Calculated properties

Within RPBE//r²SCAN+rVV10, the etch step (*O)2SiF2 + H2O(g) + H2O(g) → (*O)SiF2(OH) + *OH + H2O(g) (H2O breaking the Si-O back bond, with a second H2O as the proton's relay) on α-quartz SiO2(0001) with 9.7 geminal silanols per nm² (1.44 nm² cell) (remark: not checked against measurements) is found to have a total binding energy of the two coadsorbed reactants relative to the free molecules and surface (negative if bound) of -0.55 eV, an overall reaction energy (isolated reactants to isolated products) of 0.58 eV, an E(separated products) − E(separated reactants) at the best site found of 0.05 eV and a reaction energy from separated reactants to adsorbed products of 0.47 eV.

Within ωB97M-V//r²SCAN+rVV10, the etch step (*Si)2(*SiH)SiF + HF(g) + H2O(g) → (*Si)2SiF2 + *SiH2 + H2O(g) (HF breaking the Si-Si dimer bond, with H2O as the proton's relay) on Si(100)-(2×1), with one H on each dimer atom (1.18 nm² cell) (remark: not checked against measurements) is found to have a total binding energy of the two co-adsorbed molecules before reaction (negative if bound) of -0.77 eV, an overall reaction energy, separated reactants to separated products of -1.64 eV, a reaction energy from the separated reactants to the adsorbed products, before desorption of -1.87 eV and a reaction energy of the product desorption step of 0.23 eV.